First-principles data

We ran DFT (PBEsol) on LiLaBe4C4 (P4/mmm) and found that its Allen–Dynes logarithmic average frequency is 33.9 meV, its London magnetic penetration depth of the defect-free crystal is 62 nm, its ξ_clean is 37 nm, its superconducting gap variation over the Fermi surface is 65 % and its λ⟨ω²⟩ is 1701 meV².

When CsAgH2 (I4/mcm) is calculated with r2SCAN+rVV10, the formation energy per atom is -0.12 eV per atom.

We ran r2SCAN+rVV10 on Cs6Ge3Br2Cl10 (Cm) and found that its magnetization M is 0.00 μB per atom.

When CsRuIrAs2 (Cccm) is calculated with r2SCAN meta-GGA, the theoretical density is 7.87 g/cm³, the energy relative to competing phases is 6 meV per atom, the cohesion energy is 4.55 eV per atom and the DOS at the Fermi level is 0.16 per eV per atom.

When Pt3In2Ga (P6/mmm) is calculated with r2SCAN+rVV10, the magnetization M is 0.00 μB per atom.

When YMgPd2 (Fm-3m) is calculated with r2SCAN meta-GGA, the magnetization M is 0.00 μB per atom.

When NaBaSb (P63/mmc) is calculated with DFT (PBE), the theoretical direct band gap is 0.69 eV.

We ran r2SCAN meta-GGA on RbMnTe2 (I-4m2) and found that its magnetization M is 1.00 μB per atom.

When zirconium(IV) oxide (Pnma) (temperature: 600) is calculated with Boltzmann equation in PET-MAD, on a structure that the potential relaxed and DFT didn't, the average lattice thermal conductivity at 600 K from the Boltzmann transport equation with a machine-learned potential is 5.67 W/(m K), the κph at 600 K along the most thermally conductive direction, from the BTE using a machine learning potential (MLP) is 6.96 W/(m K), the lowest directional lattice thermal conductivity at 600 K from the Boltzmann transport equation with a machine-learning interatomic potential is 3.86 W/(m K), the ratio of κL along the most conductive direction to that along the least conductive at 600 K (Boltzmann transport, ML interatomic potential) is 1.80, the isotopically pure mean κL at 600 K (MLIP, BTE) is 5.69 W/(m K) and the mean ratio of phonon linewidth to phonon frequency at 600 K from the Boltzmann equation with MLIP force constants is 4.2 %.

We ran r2SCAN meta-GGA on Li2BaCu2Si2 (R-3m) and found that its formation energy per atom is -0.27 eV per atom.

When La3Si6N11 (P4bm) is calculated with r2SCAN meta-GGA, the theoretical density is 4.87 g/cm³, the energy relative to competing phases is -29 meV per atom and the cohesion energy is 6.15 eV per atom.

We ran r2SCAN meta-GGA on ThCoSi2 (Cmcm) and found that its hyperbolic bandwidth is 0.00 eV, its C* value in CIELAB colour space is 3, its L* value is 75, its CIELAB red–green component is 0.00, its color coordinate b* is 3 and its lowest plasma energy ħω_p over all polarisations is 2.52 eV.